According to r²SCAN+rVV10, Pca2₁ HfO2 with 12.5% Al on cation sites, compensated by vacancies on 3.12% of O sites (ε_biax = 0%, (001) film, one Hf28Al4O62 SQS, monodomain, axes: 1 long, 3 along P (P = 0 in fluorite)) (remark: not checked against measurements; a more distorted form of the stress-free polar phase is lower) has a piezoelectric tensor element e33 of -2.47 C/m2, a piezoelectric tensor element e31 of -2.40 C/m2, a piezoelectric tensor element e32 of -1.74 C/m2, a piezoelectric tensor element e15 of -0.22 C/m2 and a piezoelectric tensor element e24 of 0.44 C/m2.
At the PBEsol level, wurtzite GaN alloyed with Gd at 25% of the cation sites (unstressed single-domain crystal, disorder represented by a single Ga36Gd12N48 quasirandom cell) (remark: not checked against measurements) shows a piezoelectric tensor element e33 of 1.45 C/m2, a piezoelectric tensor element e31 of -0.60 C/m2, a piezoelectric tensor element e15 of -0.33 C/m2 and an effective piezoelectric stress coefficient e31,f of a clamped film of -1.27 C/m2.
At the PBEsol level, wurtzite-type GaN with lithium substituted on 8.33% and niobium on 8.33% of the cation sites (unstressed single-domain crystal, disorder represented by a single Ga40Li4Nb4N48 quasirandom cell) (remark: not checked against measurements) shows a piezoelectric tensor element e33 of 0.82 C/m2, a piezoelectric tensor element e31 of -0.46 C/m2, a piezoelectric tensor element e15 of -0.22 C/m2 and an effective piezoelectric stress coefficient e31,f of a clamped film of -0.73 C/m2.
At the r²SCAN+rVV10 level, wurtzite AlN with B on 8.33% of the cation sites and Y on 8.33% of the cation sites (stress-free, one quasi-random Al40B4Y4N48 cell, single domain) (remark: not checked against measurements) shows a piezoelectric tensor element e33 of 1.72 C/m2, a piezoelectric tensor element e31 of -0.47 C/m2, a piezoelectric tensor element e15 of -0.33 C/m2 and an effective piezoelectric stress coefficient e31,f of a clamped film of -1.10 C/m2.
At the r²SCAN level, wurtzite Al0.83Sc0.17N alloyed with La at 8.33% of the cation sites (unstressed single-domain crystal, disorder represented by a single Al36Sc8La4N48 quasirandom cell) (remark: not checked against measurements) shows a piezoelectric tensor element e33 of 1.99 C/m2, a piezoelectric tensor element e31 of -0.62 C/m2, a piezoelectric tensor element e15 of -0.41 C/m2 and an effective piezoelectric stress coefficient e31,f of a clamped film of -1.50 C/m2.
At the PBEsol level, wurtzite GaN alloyed with La at 8.33% of the cation sites (film orientation (0001), -1% biaxial strain, single quasi-random Ga44La4N48 supercell, mono-domain) (remark: not checked against measurements) shows a piezoelectric tensor element e33 of 0.79 C/m2, a piezoelectric tensor element e31 of -0.57 C/m2, a piezoelectric tensor element e15 of -0.42 C/m2 and an effective piezoelectric stress coefficient e31,f of a clamped film of -0.83 C/m2.
According to PBEsol, wurtzite GaN alloyed with In at 50% of the cation sites (unstressed single-domain crystal, disorder represented by a single Ga24In24N48 quasirandom cell) (remark: not checked against measurements; the gap is narrow, which makes responses unsure) has a piezoelectric tensor element e33 of 1.01 C/m2, a piezoelectric tensor element e31 of -0.51 C/m2, a piezoelectric tensor element e15 of -0.36 C/m2 and an effective piezoelectric stress coefficient e31,f of a clamped film of -0.84 C/m2.
According to LDA, wurtzite-type AlN with zinc substituted on 8.33% and silicon on 8.33% of the cation sites (film orientation (0001), +2% biaxial strain, single quasi-random Al40Zn4Si4N48 supercell, mono-domain) (remark: not checked against measurements) has a piezoelectric tensor element e33 of 1.97 C/m2, a piezoelectric tensor element e31 of -0.52 C/m2, a piezoelectric tensor element e15 of -0.23 C/m2 and an effective piezoelectric stress coefficient e31,f of a clamped film of -1.22 C/m2.
At the r²SCAN level, Sc,Ta-codoped polar orthorhombic Hf0.5Zr0.5O2 (Pca2₁) with 12.5% Sc and 12.5% Ta on the cation sites (fully relaxed (zero stress), one Hf12Zr12Sc4Ta4O64 SQS realization, single ferroelectric domain, Voigt axes 1 ∥ long lattice vector and 3 ∥ P counted from fluorite) (remark: not checked against measurements) shows a piezoelectric tensor element e33 of -1.43 C/m2, a piezoelectric tensor element e31 of -2.35 C/m2, a piezoelectric tensor element e32 of -1.76 C/m2, a piezoelectric tensor element e15 of -0.41 C/m2 and a piezoelectric tensor element e24 of 0.64 C/m2.
According to r²SCAN, Ca,Mo-codoped polar orthorhombic ZrO2 (Pca2₁) with 3.12% Ca and 3.12% Mo on the cation sites (fully relaxed (zero stress), one Zr30CaMoO64 SQS realization, single ferroelectric domain, Voigt axes 1 ∥ long lattice vector and 3 ∥ P counted from fluorite) (remark: not checked against measurements) has a piezoelectric tensor element e33 of -1.98 C/m2, a piezoelectric tensor element e31 of -3.17 C/m2, a piezoelectric tensor element e32 of -2.43 C/m2, a piezoelectric tensor element e15 of -0.44 C/m2 and a piezoelectric tensor element e24 of 0.74 C/m2.
According to LDA, orthorhombic Pca2_1 HfO2 with Gd and Sc on 6.25% and 6.25% of the cation sites and compensating V_O on 3.12% of the O sites (fully relaxed (zero stress), one Hf28Gd2Sc2O62 SQS realization, single ferroelectric domain, Voigt axes 1 ∥ long lattice vector and 3 ∥ P counted from fluorite) (remark: not checked against measurements) has a piezoelectric tensor element e33 of -1.22 C/m2, a piezoelectric tensor element e31 of -0.63 C/m2, a piezoelectric tensor element e32 of -1.20 C/m2, a piezoelectric tensor element e15 of 0.02 C/m2 and a piezoelectric tensor element e24 of 0.68 C/m2.
According to LDA, wurtzite Al0.75Sc0.25N alloyed with Ga at 25% of the cation sites (unstressed single-domain crystal, disorder represented by a single Al24Sc12Ga12N48 quasirandom cell) (remark: not checked against measurements) has a piezoelectric tensor element e33 of 2.07 C/m2, a piezoelectric tensor element e31 of -0.70 C/m2, a piezoelectric tensor element e15 of -0.31 C/m2 and an effective piezoelectric stress coefficient e31,f of a clamped film of -1.78 C/m2.
At the r²SCAN+rVV10 level, polar orthorhombic (Pca21) ZrO2 with Nd on 6.25% of the cation sites and compensating vacancies on 1.56% of the O sites ((001) film at +2% biaxial strain, one quasi-random Zr30Nd2O63 cell, single domain, axis 1 the long one and 3 along the polarization as counted from fluorite) (remark: not checked against measurements) shows a piezoelectric tensor element e33 of -2.25 C/m2, a piezoelectric tensor element e31 of -2.90 C/m2, a piezoelectric tensor element e32 of -2.21 C/m2, a piezoelectric tensor element e15 of -0.56 C/m2 and a piezoelectric tensor element e24 of 0.51 C/m2.
According to r²SCAN, polar orthorhombic HfO2 (S.G. 29, Pca21), 1.56% O site vacancies, uncompensated (monodomain (001) film under +2% biaxial epitaxial strain, Hf32O63 cell, long axis along 1, polarization (relative to fluorite) along 3) (remark: not checked against measurements) has a piezoelectric tensor element e33 of -2.09 C/m2, a piezoelectric tensor element e31 of -3.19 C/m2, a piezoelectric tensor element e32 of -1.83 C/m2, a piezoelectric tensor element e15 of -0.62 C/m2 and a piezoelectric tensor element e24 of 0.42 C/m2.
At the r²SCAN level, wurtzite AlN with Gd on 8.33% of the cation sites ((0001) film at -2% biaxial strain, one quasi-random Al44Gd4N48 cell, single domain) (remark: not checked against measurements) shows a piezoelectric tensor element e33 of 1.18 C/m2, a piezoelectric tensor element e31 of -0.70 C/m2, a piezoelectric tensor element e15 of -0.49 C/m2 and an effective piezoelectric stress coefficient e31,f of a clamped film of -1.07 C/m2.
According to r²SCAN, polar orthorhombic (Pca21) ZrO2 with Y on 3.12% of the cation sites, Sc on 3.12% of the cation sites and compensating vacancies on 1.56% of the O sites (stress-free, one quasi-random Zr30YScO63 cell, single domain, axis 1 the long one and 3 along the polarization as counted from fluorite) (remark: not checked against measurements) has a piezoelectric tensor element e33 of -1.27 C/m2, a piezoelectric tensor element e31 of -1.60 C/m2, a piezoelectric tensor element e32 of -1.65 C/m2, a piezoelectric tensor element e15 of -0.24 C/m2 and a piezoelectric tensor element e24 of 0.72 C/m2.